tetragonal Mg6CdZnO8 (space group #123)
functional: HSE06
electronic permittivity: 3.40
refractive index: 1.84
birefringence: 0.007
reflectance below the gap: 0.088
electronic polarisability: 17.0 Å³ per formula unit

orthorhombic ZnGaON (space group #29)
functional: r²SCAN
mean on site force constant (Zn): 167 N/m
mean on site force constant (Ga): 315 N/m
mean on site force constant (O): 199 N/m
mean on site force constant (N): 315 N/m

cubic AgMnCr4S8 (space group #216), at a temperature of 300 K
functional: r²SCAN
cubic forces at classical thermal displacements percent of harmonic: 18
four phonon percent of heat carrying phonons scattering: 6
tunnelling percent of conductivity: 2

TaRuAs (space group F-43m)
functional: r²SCAN
strongest Raman line: 179 cm-1
strongest Raman line percent of area: 59
strongest Raman line efficiency: 4700 ×10⁻⁹ per cm per sr
total Raman efficiency: 8000 ×10⁻⁹ per cm per sr
mean electronic permittivity: 17.97